| Crystal | Space group | lab value | Functional | Computed band gap [eV] |
|---|---|---|---|---|
| Ca2B2S5 | C2/c | - | HSE06 | 3.72 |
| orthorhombic Co₂Cr₃O₁₂ | #60 | - | r2SCAN | 0.96 |
| hexagonal Ni₇Cu₄Zn | #173 | - | r2SCAN | 0.00 |
| LaAsTe | Pnma | - | HSE06 | 0.43 |
| Ca2GeO4 | Pnma | - | HSE06 | 5.44 |
| tetragonal CdBeSi₂N₄ | #82 | - | HSE06 | 4.45 |
| Ag12Cu4TeBr15 | I-43m | - | r2SCAN | 0.00 |
| tetragonal Be₂PI | #122 | - | HSE06 | 2.52 |
| orthorhombic NaAlO₂ | #33 | - | HSE06 | 5.63 |
| hafnon (HfSiO₄) | - | HfSiO4 (amorphous): band gap 6.0 eV | GW (G₀W₀@r2SCAN) | 8.22 |
| orthorhombic Ag₂GeO₃ | #19 | Ag2GeO3 (phase not stated): band gap 1.8 eV | HSE06 | 1.31 |
| Ta6C2NCl6 | C2/m | - | r2SCAN+rVV10 | 0.00 |